DFT results

Formula, Space group, Method, Real dielectric function ε1(633 nm), Imaginary permittivity ε″ at 633 nm
Zr2Ni9Ge, P4/mmm, r2SCAN, -7.1, 36
NbMoGe, Pnma, r2SCAN, 3.7, 23
Li4AuTl3, P4/mmm, r2SCAN, -20, 10
Ba2Mg, P4/mmm, r2SCAN, -3.0, 10
Y3Cu2Sn4, C2/m, r2SCAN, 4.8, 22
CaPtCd, Pnma, r2SCAN, -4.4, 16
ordered CaAuIn1.5Ga0.5, Cm, r2SCAN, -2.3, 21
V3Fe4Al, Pmmm, r2SCAN, 2.0, 19
ordered La2PTe0.5Se0.5, P2/m, r²SCAN+rVV10, 5.5, 1.2
Rh5PdSn3, P63/mcm, r2SCAN, -4.1, 19
LaAg6Ga2, P4/mmm, r2SCAN, -12, 14
CaPtIn6, P4/mmm, r2SCAN, -1.9, 31
Ti2NbRu3, P4/mmm, r2SCAN, 19, 30
LaRu3B2, P6/mmm, r2SCAN, 0.74, 14
Rh6GaAl5, Cmmm, r2SCAN, 1.5, 14
BaZrIr, P4/nmm, r2SCAN, 4.4, 9.1
Tb5Si3C, P63/mcm, r2SCAN, 7.2, 14
Mo3Fe, Cmmm, r2SCAN, -3.8, 32
Sr3Rh, Cmcm, r²SCAN+rVV10, -4.3, 12
Mg2Ag2Au5, P-1, r2SCAN, -16, 7.2
Ni8RhTe8, Fm-3m, r2SCAN, -4.6, 19
Sc2Cu3Au, P4mm, r2SCAN, 8.2, 15
Zr6MnCu, I4/mmm, r2SCAN, -8.8, 20
YMg2Al6, P6/mmm, r2SCAN, -13, 35